Crystal  Case  Theory  Remark  Energy of the activated complex relative to the reactant in the gas phase [eV]
reaction Ru(CH3)Cp(CO)2* → Ru(CH3)(CO)2* + (Cp)* on Ru(0001) precovered with 7.5 CO per nm²  in-plane cell area 1.59 nm²  RPBE//rev-vdW-DF2  the barrier may be too high, as the path starts above the reactants' lowest state; the path may rise further; only an estimate, as no saddle converged  3.26
reaction Rh(CH2CHCHCH2)(Cp)* → Rh(Cp)* + CH2CHCHCH2* on Rh(111) precovered with 10.2 O per nm²  in-plane cell area 1.57 nm²  RPBE//rev-vdW-DF2  any barrier to entering the layer is left out; DFT didn't follow the whole path; the top lies below the separated reactants or products  0.94